First-principles data

Crystal	System	Method	Remark	Result
SiO₂ (amorphous, 4.1 surface F per nm²)	reaction HfCp(NMe2)3 → Hf(C5H5)(NMe2)2* + NMe2* (opening one of the surface's Si-O bonds; HfCp(NMe2)3 = (cyclopentadienyl)tris(dimethylamido)hafnium), 1.45 nm² of surface per supercell	r²SCAN+rVV10	one patch of a glass that a learned potential made; the slab has a lower form	Hf–O bond length of the newly formed bond in the product 2.01 Å; N–Si bond length of the newly formed bond in the product 1.68 Å
amorphous HfO₂ surface with an OH density of 6.7 nm⁻²	reaction HfCl4 → HfCl3* + Cl*, 1.19 nm² of surface per supercell	r²SCAN+rVV10	one patch of a glass that a learned potential made	Hf–O bond length of the newly formed bond in the product 2.13 Å; Cl–Hf bond length of the newly formed bond in the product 2.46 Å
β-Si₃N₄(0001) surface terminated with 6.0 OH nm⁻² and 6.0 NH nm⁻²	reaction O-H* + Hf(NEtMe)4 → O-Hf(NEtMe)3* + HNEtMe (Hf(NEtMe)4 = tetrakis(ethylmethylamido)hafnium), 1.50 nm² of surface per supercell	r²SCAN+rVV10	the slab has a lower form	Hf–O bond length of the newly formed bond in the product 2.02 Å
amorphous TiO₂ surface with an OH density of 4.1 nm⁻²	reaction HfCl4 → HfCl3* + Cl*, 1.46 nm² of surface per supercell	r²SCAN+rVV10	one patch of a glass that a learned potential made; other bonds change too	Hf–O bond length of the newly formed bond in the product 2.13 Å; Cl–Ti bond length of the newly formed bond in the product 2.26 Å
OH-terminated a-WO₃ (4.1 OH/nm²) as a model for tungsten native oxide	reaction O-H* + Hf(NO3)4 → O-Hf(NO3)3* + HNO3, 1.46 nm² of surface per supercell	r²SCAN+rVV10	one patch of a glass that a learned potential made; the path is probably at a poor site	Hf–O bond length of the newly formed bond in the product 2.03 Å
hydroxylated monoclinic ZrO2(-111), with 4.5 bridging OH per nm²	reaction O-H* + Hf(NMe2)4 → O-Hf(NMe2)3* + HNMe2 (first ligand exchange), 1.33 nm² cell	r²SCAN+rVV10	-	length of the newly formed Hf-O bond in the product 2.21 Å
Si0.5Ge0.5(100), with OH on each dimer's Si and H on its Ge, on alternate sides of the row	reaction O-H* + HfCl4 → O-HfCl3* + HCl (first ligand exchange), slab model with a 1.22 nm² lateral cell	r²SCAN+rVV10	one random arrangement of the alloy	length of the newly formed Hf-O bond in the product 1.88 Å
amorphous Al₂O₃ surface with an OH density of 7.2 nm⁻²	reaction O-H* + HfCp2Me2 → O-Hf(C5H5)Me2* + CpH (HfCp2Me2 = bis(cyclopentadienyl)dimethylhafnium), 1.11 nm² of surface per supercell	r²SCAN+rVV10	one patch of a glass that a learned potential made; the slab has a lower form	Hf–O bond length of the newly formed bond in the product 1.90 Å
amorphous Ta₂O₅ surface with an OH density of 4.7 nm⁻²	reaction O-H* + HfCp(OMe)3 → O-Hf(OMe)3* + CpH (HfCp(OMe)3 = (cyclopentadienyl)trimethoxohafnium), 1.27 nm² of surface per supercell	r²SCAN+rVV10	one patch of a glass that a learned potential made; the slab has a lower form	Hf–O bond length of the newly formed bond in the product 1.96 Å
hydroxylated wurtzite ZnO(0001), OH_br density = 5.6 nm⁻² (br = bridging)	reaction O-H* + Hf(NMe2)4 → O-Hf(NMe2)3* + HNMe2 (first ligand exchange), slab model with a 1.08 nm² lateral cell	r²SCAN+rVV10	the polar slab has an unscreened field	length of the newly formed Hf-O bond in the product 1.88 Å
amorphous InGaZnO₄ surface with an OH density of 6.9 nm⁻²	reaction O-Hf(NMe2)3* + H2O → O-Hf(NMe2)2(OH)* + HNMe2 (co-reactant's ligand exchange; following O-H* + Hf(NMe2)4 → O-Hf(NMe2)3* + HNMe2; the grafted Hf is bonded to one O and one OH of the surface), slab model with a 1.16 nm² lateral cell	r²SCAN+rVV10	one patch of a glass that a learned potential made; other bonds change too	length of the newly formed Hf-O bond in the product 2.04 Å; length of the newly formed H-O bond in the product 0.96 Å